Within r²SCAN, Tl2RuBr2F4 (P-1) is found to have a mean spins with what they induce (Ru) of 2 μB.
Within r2SCAN+U+rVV10, Rb3Cd2CrCl9 (C2/m) is found to have a mean spins with what they induce (Cr) of 4 μB.
α-Fe2O3 was studied in r²SCAN, where its mean spins with what they induce (Fe) equals 4.6 μB.
AgMnInCl6 (P42nm) was studied in r2SCAN+U, where its mean spins with what they induce (Mn) equals 5 μB.